Crystal  Space group  System  Functional  Remark  Result
Cu₃ZnAl₂  #74  -3.6% (001) biaxial strain  r2SCAN  doubtful  strain energy 33.48 meV/atom
Ca₂MgAg₄Cd₃  #115  -  PBEsol  without LO-TO splitting  highest-frequency Γ mode without LO–TO splitting 227 cm-1
TaMnAu₆  #12  -  PBEsol+DMFT  -  maximum dynamically screened moment of a d shell in the paramagnetic state 3.903 μB; largest instantaneous d-shell magnetic moment 3.978 μB
GeSi₃C₃Sn  #156  -2% uniaxial deformation along [0001]  r2SCAN  doubtful  strain energy 6.131 meV/atom
Ru₃Ni₂Cu  #156  -  MACE-MPA-0 (machine-learned potential)  -  V/N 13 Å³ per atom
Ir₂CoAl₃  #123  -  LDA  doubtful: it includes the strain energy of another functional's geometry  formation energy per atom -0.8 eV atom⁻¹
AuMnO₂  #166  -  HSE06  -  maximum site-projected spin moment 4.028 μB
MoRu₃Ni₂  #38  -1% uniaxial deformation along [100]  r²SCAN+rVV10  -  N(E) within ~0.2 eV of E_F 0.982 states/eV per atom; strain energy 1.776 meV/atom; σ (uniaxial, tension positive) -4.345 GPa
CBrAs  #160  -  r²SCAN+D3(BJ)  doubtful  electron effective mass 1.11 m_0
TiVO4  P212121  -  PBEsol  -  a 5.082 angstrom; length of lattice vector b 5.377 angstrom; c lattice constant 9.018 angstrom; crystal density 4.389 g/cm3; mean NN distance 1.841 angstrom
AmBr3  P63/m  -  PBEsol  -  lowest ω_opt(Γ) (< 0 if imaginary) 55.52 cm-1
La₂Mo₂C₃  #12  +3% (100) biaxial strain  SevenNet-0 (machine-learned potential)  -  V/N 17 Å³ per atom